Crystal, Symmetry, Functional, Formation energy [eV per atom]
Ag2Cu2Al5In3, Fmm2, HSE06 hybrid DFT, 0.0